Simulation summary

DFT (r2SCAN) run on CaRh4Sb2 (space group P42/mnm) finished: cell volume per atom = 18 Å^3/atom